DFT results

- V_O with added N near the a-HfO2/a-SiO2 interface, 2.7 Å into the a-HfO2 from interface 1: HSE06 (remark: one site in one model; includes a wider rearrangement of the stack; a lower structure may be missing; the defect moves or rebonds away from this site; not checked against measurements) binding energy E_b referenced to an isolated N atom, positive for a bound state, with the defect charge unchanged at +2 1.39 eV